## K3Sb7O9S3 (space group P63)
DFT-HSE06 results
calculated least direct gap: 2.68 eV
calculated band gap with spin-orbit coupling: 2.49 eV
calculated least direct gap with spin-orbit coupling: 2.63 eV
measured: optical gap 2.29 eV (cetineite, single crystal, 298 K, optical absorption threshold), optical gap 2.25 eV (cetineite, single crystal, 298 K, photoconductivity onset)

## VSc2Na2O6 (space group C2/m, No. 12)
r²SCAN+U results
calculated least direct gap: 1.45 eV

## RbLiGaI3 (space group P21/m)
r²SCAN+rVV10 results
calculated least direct gap: 3.25 eV
calculated band gap with spin-orbit coupling: 3.11 eV

## RbSmCdCl6 (space group P-31c)
DFT-HSE06 results
remark: 4f levels left out
calculated least direct gap: 5.68 eV

## AgCeBaTe2Se (space group Cmcm, No. 63)
r²SCAN+rVV10 results
calculated least direct gap: 0.77 eV
calculated band gap with spin-orbit coupling: 0.71 eV

## Sc2La2SrO7 (space group I4/mmm, No. 139)
DFT-r2SCAN results
calculated least direct gap: 3.91 eV

## CdBi2PbO6 (space group R3, No. 146)
DFT-r2SCAN results
calculated least direct gap: 2.26 eV
calculated band gap with spin-orbit coupling: 2.13 eV

## MgBiO2F (space group P4mm, No. 99)
DFT-HSE06 results
calculated least direct gap: 3.98 eV
calculated band gap with spin-orbit coupling: 3.17 eV
calculated least direct gap with spin-orbit coupling: 3.60 eV

## C6H18N4O4 (space group P21/c, No. 14)
DFT-HSE06 results
calculated least direct gap: 7.11 eV
calculated band gap with spin-orbit coupling: 7.02 eV

## Ba4NaGe3S10Cl (space group P63, No. 173)
DFT-HSE06 results
calculated least direct gap: 3.06 eV
calculated band gap with spin-orbit coupling: 3.00 eV
measured: band gap 3.49 eV

## ZrTlKTe3 (space group P21/m, No. 11)
DFT-HSE06 results
calculated least direct gap: 0.91 eV
calculated band gap with spin-orbit coupling: 0.57 eV
calculated least direct gap with spin-orbit coupling: 0.82 eV

## C5H18Cl3N5O3RuS (space group P21)
DFT-HSE06 results
calculated least direct gap: 3.43 eV
calculated band gap with spin-orbit coupling: 3.41 eV